{"formula": "Br-atom loss on electron ionization of gaseous AlH2Br (products: AlH2⁺ + Br + 2 e⁻)", "xc": "CCSD(T)//ωB97X-D3(BJ)", "remark": "not checked against measurements", "thermochemical threshold energy at 0 K [eV]": 11.52}
{"formula": "the gas-phase ion-pair formation e⁻ + CoHCl2 → CoHCl⁺ (rearranged) + Cl⁻ + e⁻", "xc": "PBE0-D3(BJ)//ωB97X-D3(BJ)", "remark": "not checked against measurements", "thermochemical threshold energy at 0 K [eV]": 7.82}
{"formula": "Rh(CO)⁻ + N2 channel of dissociative attachment to Rh(CO)(N2) in the gas phase", "xc": "ωB97M-V//ωB97X-D3(BJ)", "remark": "not checked against measurements; unsure, as CCSD(T) disagrees", "thermochemical threshold energy at 0 K [eV]": -0.14}
{"formula": "the gas-phase dissociative ionization e⁻ + GeF2Cl → GeFCl + F⁺ + 2 e⁻", "xc": "ωB97M-V//ωB97X-D3(BJ)", "remark": "not checked against measurements", "thermochemical threshold energy at 0 K [eV]": 20.40}